DFT results

Crystal; Space group; Method; Calculated band gap [eV]
SiTeS; I2₁2₁2₁; r2SCANh; 2.0
WMoO₆; Pmn2₁; LDA; 1.2